Computed values

* VW2Mo2 intermetallic in R-3m: r2SCAN meta-GGA (remark: metallic, and in good metals electrons carry most of the heat) B/G 2.20, longitudinal wave velocity 5.79 km/s, speed of sound (transverse waves) 3.08 km/s, average elastic wave velocity v_m 3.44 km/s, T_Debye 413 K, κ_L,min 1.1 W/(m K)
* cerium cobalt phosphide CeCoP in I4_1md: r2SCAN meta-GGA formation energy from the elements -1.07 eV/atom
* Ti4O3F9 in C2: r2SCAN+U average Ti Bader charge 2.42 e, average O Bader charge -1.04 e, average F Bader charge -0.73 e
* C2H8MnN10 in P2_1: r2SCAN+rVV10 C44 6.3 GPa, C55 8.7 GPa, C66 9.5 GPa, C15 -1.3 GPa, C25 -0.7 GPa, C35 2.2 GPa
* potassium indium gallium chloride KInGa2Cl8 in P-3m1: r2SCAN+rVV10 computed E_g^dir 4.27 eV
* Sc2Ru5SiB2 in P4/mbm: r2SCAN meta-GGA abs. cross section per particle volume (small sphere in water, 400–700 nm) 11 μm²/μm³, abs. cross section per particle volume (small sphere in water, 700–1350 nm) 8.1 μm²/μm³
* Na3BrCl2 in P-3m1: r2SCAN meta-GGA m_n* parallel to the (001) plane 0.39 m0, effective electron mass in the c direction 0.38 m0
* niobium molybdenum silicide NbMoSi4 in P2: r2SCAN meta-GGA ⟨V_Bader⟩(Nb) 13.2 Å3, ⟨V_Bader⟩(Mo) 14.6 Å3, ⟨V_Bader⟩(Si) 13.9 Å3